Simulation summary

[r²SCAN] tetragonal CuPr₂O₄ [I4/mmm]: calculated band gap = 0.00 eV